DFT (r2SCAN) gives Sc₂Cu₂Sb (P4/mbm) a volume of 18 Å³ per atom.
DFT (r2SCAN) predicts that BaRh₁₂Si₆ (R3̄m) has a volume of 15 Å³ per atom.
DFT (r2SCAN) predicts that Pd₁₂Te (P1̄) has a volume of 15 Å³ per atom.
DFT (r2SCAN) predicts that La₂Ni₃ZnGa₄ (P4̄m2) has a volume of 18 Å³ per atom.
r²SCAN+U gives HfMoO₄ (C2/m) a volume of 12 Å³ per atom.
r²SCAN+rVV10 gives Ba₂CdO₂Br₂ (C2/m) a volume of 25 Å³ per atom.
r²SCAN+rVV10 gives BiSbTeSe2 (R3m) a volume of 30 Å³ per atom.
DFT (r2SCAN) predicts that Ca2SmTaO6 (Pc) has a volume of 13 Å³ per atom.
DFT (r2SCAN) gives Ti₉Se₂ (Pbam) a volume of 17 Å³ per atom.
r²SCAN+U gives Ag₆NpCl₁₂ (R3̄) a volume of 25 Å³ per atom.
DFT (r2SCAN) gives Sc₈NiAu₂ (C2/m) a volume of 21 Å³ per atom.
r²SCAN+rVV10 gives RePCl₉ (P1̄) a volume of 25 Å³ per atom.